Computed values

| Compound | Symmetry | Method | Valence-band spin splitting [meV] | Spin-orbit-induced spin splitting in the conduction band [meV] |
|---|---|---|---|---|
| CsLiPdF6 | P312 | r2SCAN with spin–orbit coupling | 23 | 3 |